Within r2SCAN, non-crystalline Ni50Ti28N22 (remark: a learned potential made the glass; the alloy has partly unmixed; some cells are partly ordered) is found to have a Kubo-Greenwood dc resistivity at T = 300 K of 204 micro-ohm cm.